Simulation summary

With r2SCAN+U, we obtain for trigonal rubidium neptunium vanadium bromide (RbNpVBr$_6$) [P$\bar{3}$1c] a V–Br nearest-neighbor distance of 2.68 Å, a Np–Br nearest-neighbor distance of 2.91 Å and a Rb–Br nearest-neighbor distance of 3.44 Å.
With r2SCAN+rVV10, we obtain for monoclinic C$_4$H$_5$N$_5$O$_2$ [P2$_1$/c] a H–O nearest-neighbor distance of 0.97 Å, a H–N nearest-neighbor distance of 1.02 Å, a C–N nearest-neighbor distance of 1.15 Å, a C–O nearest-neighbor distance of 1.24 Å and a shortest N–N distance of 1.32 Å.
Calculations on orthorhombic Ge$_2$Sb$_2$Y$_5$ [Cmce] with r2SCAN+rVV10 yield an Y–Ge nearest-neighbor distance of 2.92 Å and an Y–Sb nearest-neighbor distance of 3.08 Å.
With r2SCAN, we obtain for rhombohedral lanthanum silver fluoride (LaAg$_3$F$_{12}$) [R$\bar{3}$c] an Ag–F nearest-neighbor distance of 1.92 Å and a La–F nearest-neighbor distance of 2.51 Å.